| Formula | Symmetry | Theory | Magnetisation [T] | Spin polarisation at Fermi level [%] |
|---|---|---|---|---|
| Ag2Cu2F7 | Fd-3m | r2SCAN | 0.25 | -100 |